First-principles data

Task: estimate the PBEsol result for tetragonal VNi7Ge2 (space group I4/mmm, No. 139) (2 GPa).
Answer: average volume per atom 12.0 A^3/atom

Q: What does MACE-MPA-0 (machine-learned potential) give for rhombohedral Ca2RuAgO6 (space group R3, No. 146)?
A: The frequency of the lowest Γ-point optical mode (negative values denote imaginary frequencies) is 62.46 cm^-1.

Task: estimate the PET-MAD-S 1.6 (machine-learned potential) result for Ta2GaC MAX phase (+2% equibiaxial strain in (0001)).
Answer: average volume per atom 14.4 A^3/atom

Task: estimate the rVV10 result for monoclinic PbSi7C2 (space group Cm, No. 8).
Answer: calculated electronic band gap 0.00 eV

Task: estimate the LDA result for PbCdS2 (space group P3m1) (on the lattice of PbCdSe2).
Answer: calculated electronic band gap 1.13 eV

Task: estimate the MGGAC result for orthorhombic VCoGe (space group Pnma, No. 62) (-0.8% equibiaxial strain in (001)) (remark: doubtful: the average over energy may be far from the value at the Fermi level itself, and can even change the other way).
Answer: density of states within about 0.4 eV of the Fermi energy 0.727 states/eV per atom

Q: What does r2SCAN give for rhombohedral In4Al3As4Sb3 (space group R3m, No. 160)?
A: The E_f is -0.34 eV atom⁻¹.

Task: estimate the optB88-vdW result for orthorhombic Ba2ZnAl (space group Imm2, No. 44) (-1.5% equibiaxial strain in (100)).
Answer: calculated electronic band gap 0.00 eV

Task: estimate the HSE06+D3 result for monoclinic C6Br6 (space group P21/c, No. 14).
Answer: distance from carbon to the closest atom in its first coordination shell 1.397 Å and longest C–neighbour distance in the first coordination sphere 1.398 Å

Q: What does PET-OMat-S (machine-learned potential) give for tetragonal IrPtPd4Au2 (space group I4/mmm, No. 139)?
A: The polycrystalline shear modulus in the Voigt-Reuss-Hill approximation is 52.76 GPa, the E_VRH is 144.0 GPa, the elastic modulus C11 is 231.8 GPa, the elastic modulus C12 is 153.2 GPa, the elastic modulus C13 is 154.1 GPa and the elastic modulus C33 is 212.2 GPa.

Task: estimate the SevenNet-0 (machine-learned potential) result for tetragonal LaPtPO (space group P4/nmm, No. 129) (remark: doubtful: it relaxed to a cell whose proportions differ from the given one's by over 8%).
Answer: E_f -1.88 eV atom⁻¹

Q: What does PBEsol give for LaGaH4F2 (space group I4/mmm) (remark: without LO-TO splitting)?
A: The highest phonon wavenumber at q = 0 (without LO–TO splitting) is 1837 cm^-1.

Task: estimate the PBEsol result for GeO2 (space group I4/m).
Answer: effective mass of electrons 0.32 m_e

Task: estimate the r²SCAN+SOC result for a two-dimensional crystal of MoReSe4 (+0.5% uniaxial strain along the shortest lattice vector).
Answer: vacuum work function 4.41 eV

Q: What does PBEsol give for tetragonal Zn2SeO (space group P-4m2, No. 115) (remark: doubtful)?
A: The hole effective mass (harmonic mean over directions) is 0.628 m_e.

Task: estimate the LDA result for fluorite-type PtAl2 (uniaxial strain ε = +1% along [111]).
Answer: density of states within about 0.2 eV of the Fermi energy 0.391 states/eV per atom, average band velocity magnitude at EF 9.989 10⁵ m/s, energy relative to the unstrained structure 0.851 meV atom⁻¹ and uniaxial tensile stress (negative in compression) 1.416 GPa